First-principles data

PdSnTi₆ (Pm3̄), neutral titanium-on-tin antisite, supercell size: 32 atoms, reference: pure elements by r2SCAN => E_form 1.80 eV
Cs₂O₃Sn₂ (R3̄m), neutral vacancy on the oxygen sublattice, supercell size: 28 atoms, reference: pure elements by r2SCAN => E_form 4.15 eV